Computed values

Task: estimate the r2SCAN result for CrRh₃ (space group No. 221).
Answer: vibrational free energy (50 K) 33 meV/atom, vibrational free energy (100 K) 31 meV/atom, vibrational free energy (200 K) 15 meV/atom, vibrational free energy (298 K) -11 meV/atom, vibrational free energy (600 K) -135 meV/atom and vibrational free energy (1000 K) -359 meV/atom

Q: What does r2SCAN + SOC give for conduction-band electrons in PtBe₅ (space group No. 216) (remark: The undoped crystal's own electrons and holes change the coefficient by 10 μV/K or more up to 10¹⁹ per cm³ at 300 K, up to 10²⁰ at 600 K and up to 10²¹ at 900 K, and the second set's often at heavier doping and lower temperature too. Those values, of which some even have their sign reversed, hang on the gap, and on giving electrons and holes the same relaxation time. HSE06 gives these bands a gap of 0.31 eV)?
A: The Seebeck coefficient at 300 K (doping 1e+18 per cm³) is 46 μV/K, the Seebeck coefficient at 300 K (doping 1e+19 per cm³) is -156 μV/K, the Seebeck coefficient at 300 K (doping 1e+20 per cm³) is -184 μV/K and the Seebeck coefficient at 300 K (doping 1e+21 per cm³) is -78 μV/K.

Task: estimate the r2SCAN result for defect chalcopyrite HgAl₂S₄.
Answer: energy above hull 0.0 meV/atom, cohesive energy 3.77 eV/atom, density 3.99 g/cm³ and formation energy with spin-orbit coupling -0.992 eV/atom
When HgAl2S4 (I-4) is measured, the density is 4.11 g/cm³ (tetragonal, chalcopyrite type, X-ray density).

Task: estimate the r2SCAN result for Li₂W₂O₇ (lithium ditungstate) (space group No. 2).
Answer: rms displacement along one axis at 298 K (Li) 0.130 Å, rms displacement along one axis at 298 K (W) 0.083 Å and rms displacement along one axis at 298 K (O) 0.104 Å

Task: estimate the r2SCAN and r2SCAN+rVV10 result for SeF (space group P1) (remark: signs depend on the cell's orientation).
Answer: electrons' part of the Pockels coefficient (r33) -3.58 pm/V, electrons' part of the Pockels coefficient (r51) -3.01 pm/V, electrons' part of the Pockels coefficient (r21) 5.51 pm/V, electrons' part of the Pockels coefficient (r13) -1.59 pm/V, electrons' part of the Pockels coefficient (r62) 2.99 pm/V and electrons' part of the Pockels coefficient (r61) 3.12 pm/V

Q: What does r2SCAN+U give for GaCrMoO₆ (space group No. 102)?
A: The mean phonon frequency (Ga) is 217 cm-1, the mean phonon frequency (Cr) is 307 cm-1, the mean phonon frequency (Mo) is 254 cm-1 and the mean phonon frequency (O) is 465 cm-1.

Task: estimate the r2SCAN+rVV10 result for CsSmSiS4 (space group P212121) (at 600 K).
Answer: median speed (heat carriers along the best direction) 1.2 km/s and median lifetime (heat carriers along the best direction) 3.7 ps

Task: estimate the r2SCAN+U result for NbVO₄ (space group No. 12).
Answer: highest phonon frequency 944 cm-1, highest longitudinal phonon frequency at gamma 935 cm-1, mean phonon frequency 385 cm-1, Debye temperature of the mean phonon frequency 738 K, widest phonon gap 0 cm-1 and zero point energy 71.6 meV/atom